| compound | space group | theory | remark | energy of mixing ΔE_mix (reference states: TiAg3 and TiAl3, both in space group P63/mmc) [meV/atom] |
|---|---|---|---|---|
| orthorhombic TiAlAg2 | Cmcm | PET-OMat-S (machine-learned potential) | doubtful: the cell and its end members may not have kept one structure | -65.32 |